Simulation summary

1. C_Si substitution at the CSL Σ5 (310)[001] symmetric tilt boundary in CaF2-structured NiSi2, area per solute atom of 0.92 nm²: r2SCAN (remark: not checked against measurements) E_seg at the most stable segregation site, relative to a substitutional site in bulk NiSi2 (negative if bound) -2.12 eV